Simulation summary

- magnesium metastannate (MgSnO<sub>3</sub>) (R32, No. 155): DFT (r2SCAN) calculated band gap 3.06 eV; vs experiment: MgSnO3 (phase not stated): optical gap 3.38 eV (film, direct allowed, spray-deposited from 1:1 Mg:Sn solution, annealed at 500 C, Tauc plot)
- Sr<sub>2</sub>NiAgSi<sub>6</sub> (Amm2, No. 38): hybrid DFT (HSE06) calculated band gap 0.00 eV
- Sr<sub>3</sub>STe<sub>2</sub> (P-3m1, No. 164): optB88-vdW calculated band gap 1.94 eV
- Cs<sub>2</sub>O<sub>8</sub>IBr (I-4m2, No. 119), +1% isotropic strain within the (001) plane: DFT (r2SCAN) calculated band gap 3.34 eV